Within HSE, Sc6TaVO2 in Fm-3m is found to have a ΔHf of -1.2 eV/atom.
TaMoPtNi in Pmmm, no. 47 was studied in r²SCAN, where its ΔHf equals -0.3 eV/atom.
Within TM, Ta2NbC2 in C2/c, no. 15 (remark: doubtful: it includes the strain energy of another functional's geometry) is found to have a ΔHf of -0.7 eV/atom.
Within optB86b-vdW, YO2 in C2/m, no. 12 (remark: doubtful: it includes the strain energy of another functional's geometry) is found to have a ΔHf of -3.3 eV/atom.